First-principles data

crystal  space group  functional  real permittivity ε′ at 633 nm  imaginary part of the relative permittivity at 633 nm
YPt2Ga2  I4/mmm  DFT-r2SCAN  -12  9.3
Ca₈Pt₂Ga  C2/m  DFT-r2SCAN  -7.8  11
Sc₄InSnN  Cmcm  DFT-r2SCAN  1.9  15
CsAmSe2  R-3m  r2SCAN+rVV10  6.1  2.3